Computed values

At the DFT (r2SCAN) level, an O atom (neighbours Zn at 1.90 Å (which has 3 O), Zn at 2.03 Å (4 O), In at 2.15 Å (3 O), Zn at 2.19 Å (5 O); 2.53 Å from the defect) at an O vacancy (charge +1; the missing O was bonded to 1 In and 3 Zn; nearest metals In at 1.6 Å, Zn at 1.9 Å, Zn at 2.3 Å, Zn at 2.4 Å and Ga at 3.6 Å) in amorphous InGaZnO4 quenched at 270 K/ps (remark: not checked against measurements; a learned potential made the glass; this form is never the stable one in HSE06) shows an isotropic ¹⁷O hyperfine coupling of -42.4 MHz, a principal ¹⁷O hyperfine value (smallest in size) of -26.6 MHz, a principal ¹⁷O hyperfine value (middle in size) of -26.9 MHz and a principal ¹⁷O hyperfine value (largest in size) of -73.8 MHz.